Calculated properties

formula & space group & system & functional & remark & result \\
\hline
diamond cubic Si & Fd-3m & C on Si's site next to a vacancy of Si, charge +1, spin 1/2, about C3v symmetry, nucleus: Si with 4 Si at 2.35 to 2.41 Å, 3.75 Å from the atom with the most spin, mean of 6 alike & PBEsol on HSE06 geometries & sensitive to the k-mesh & net spin within the atom's Voronoi cell 0.010 electrons \\
cleavage of adsorbed CH3C(CH2)CH2 into a surface-bound trimethylenemethane ligand and one hydrogen adatom on Cu(111) & - & tmm: trimethylenemethane & optB88-vdW//rev-vdW-DF2 & the same calculation in rev-vdW-DF2 missed its lab check & ETS − EIS, with the adsorbed reactant as initial state 1.16 eV \\
reaction CH3CHC(C)O* + O* → CH2CHC(C)O* + OH* on the Ru(10-15) surface & - & - & r2SCAN+rVV10//rev-vdW-DF2 & the same calculation in rev-vdW-DF2 missed its lab check & transition-state energy relative to the separately adsorbed reactants 1.71 eV \\
Gd–Ge co-doped polar o-phase ZrO2 (Pca2_1) with Gd on 12.5% and Ge on 6.25% of cation sites, compensated by vacancies on 3.12% of O sites & - & stress-free, one quasi-random Zr26Gd4Ge2O62 cell, uniform polarization reversal through the tetragonal structure & HSE06 on r2SCAN+rVV10 geometries & not checked against measurements; the polar phase is strongly distorted; the tetragonal structure is distorted; the reversed state isn't stable & kinetic barrier to reach the tetragonal polymorph 10.7 meV per formula unit \\
H atom transfer from adsorbed SiHI2 to the Si-terminated Mo3Si(110) surface, leaving SiI2* & - & - & RPBE//rev-vdW-DF2 & not checked against measurements & reaction energy at infinite separation of the adsorbed species 0.33 eV \\
AlF3/W(110) & - & - & rev-vdW-DF2 & - & minimum bond length from adsorbed-species aluminum to surface tungsten 2.73 Å; minimum bond length from adsorbed-species fluorine to surface tungsten 2.22 Å; max. Al-F bond length (adsorbate) 1.78 Å \\
polar orthorhombic (Pca21) HfO2 with Ba on 6.25% of the cation sites and compensating vacancies on 3.12% of the O sites & - & stress-free, one quasi-random Hf30Ba2O62 cell, uniform polarization reversal with oxygen crossing the cation planes, through Pbcm & LDA & not checked against measurements & polarization reversal barrier 137.0 meV per formula unit; relative energy of the reversed state (initial state = 0, dopants not redistributed) 0.0 meV per formula unit; half of the polarisation reversal 2P_s along the c-axis 61.0 μC/cm² \\
amorphous Ga-Zn oxide (Ga:Zn = 2:1) & - & O atom (bonded to 2 Ga and 1 Zn; 3.95 Å from the defect) at an O vacancy (charge +2; the missing O was bonded to 2 Ga and 1 Zn; nearest metals Zn at 2.6 Å, Ga at 2.9 Å, Ga at 3.0 Å, Ga at 3.1 Å and Ga at 3.2 Å) & r²SCAN & not checked against measurements; a learned potential made the glass; without the cell's charged background, about 0.2 eV higher per unit of positive charge; with the core hole its sign may differ & initial-state O 1s core-level binding energy shift relative to the O average in the defect-free film -0.05 eV; initial-state contribution to the O 1s binding energy shift, referenced to the same atom with no defect present -0.02 eV \\